First-principles data

With r2SCAN, we obtain for As4La5Sb (space group I4/mmm) a density of states within about 0.2 eV of the Fermi level of 0.052 states/eV per atom.

Calculations on RuTi7 (space group I4/mmm) with HISS yield a density of states within about 0.2 eV of the Fermi level of 1.060 states/eV per atom.

Calculations on Rh5TlAl4 (space group P4/mmm) (+1.2% shear strain between [100] and [001]) with HSE06 yield a density of states within about 0.2 eV of the Fermi level of 0.210 states/eV per atom, an energy relative to the unstrained cell of 0.326 meV/atom and a shear stress of 0.639 GPa.

With optB88-vdW, we obtain for CaNiO2 (space group P4/mmm) a density of states within about 0.2 eV of the Fermi level of 0.608 states/eV per atom, a mean Fermi velocity of 2.416 10⁵ m/s, a spin polarisation near the Fermi level of -47.31 % and a largest spin moment on one atom of 0.323 μB.

With r2SCAN, we obtain for CSbV2 (space group P63/mmc) (biaxial ε∥ = +4.5%, (0001) plane) a density of states within about 0.2 eV of the Fermi level of 0.884 states/eV per atom, an energy relative to the unstrained cell of 51.53 meV/atom and a mean in-plane stress, positive in tension of 12.64 GPa.

With LDA, we obtain for Br6KRe (space group R-3) (biaxial ε∥ = -1%, (0001) plane) a density of states within about 0.2 eV of the Fermi level of 0.597 states/eV per atom, a spin polarisation near the Fermi level of 96.55 % and a largest spin moment on one atom of 1.435 μB.

With mTASK, we obtain for AuCaGa2Pd (space group I-4m2) (at 2.5 GPa) a density of states within about 0.2 eV of the Fermi level of 0.374 states/eV per atom.

With SCAN, we obtain for AgCu7 (space group P-6m2) (at 6 GPa) a density of states within about 0.2 eV of the Fermi level of 0.300 states/eV per atom.

With PBEsol, we obtain for RuIrNi2Al4 (space group Pmm2) a density of states within about 0.2 eV of the Fermi level of 0.438 states/eV per atom.

Calculations on Fe2MnPd (space group Fm-3m) (at 15 GPa) with PBEsol+SOC yield a density of states within about 0.2 eV of the Fermi level of 1.714 states/eV per atom, a largest spin moment on one atom of 2.416 μB and a largest orbital moment on one atom, in size of 0.051 μB.

Calculations on CoRu3W4 (space group I4/mmm) (using the Ta4Ru3Co cell parameters) with PBEsol yield a density of states within about 0.2 eV of the Fermi level of 1.370 states/eV per atom, a spin polarisation near the Fermi level of -11.90 % and a largest spin moment on one atom of 1.143 μB.

With HSE06, we obtain for NiAs-type AlAs (space group P63/mmc) (biaxial ε∥ = -1%, (0001) plane) a density of states within about 0.2 eV of the Fermi level of 0.157 states/eV per atom, a mean Fermi velocity of 7.005 10⁵ m/s, an energy relative to the unstrained cell of 1.908 meV/atom and a mean in-plane stress, positive in tension of -1.748 GPa.